{"formula": "SrCN2", "sg": "C2/m", "xc": "r2SCANh", "remark": "without LO-TO splitting", "highest-frequency Γ mode without LO–TO splitting [cm⁻¹]": 2086}